Calculated properties

When the Fe-Sn-Pb compound FeSnPb (Ima2) is calculated with HSE06, the magnetization M is 0.89 μB per atom.